monoclinic Ga₃Al₂As₄Sb in Cm by DFT-PBE => a-axis lattice constant 7.149 Å, b 4.127 Å, unit-cell edge length c 17.04 Å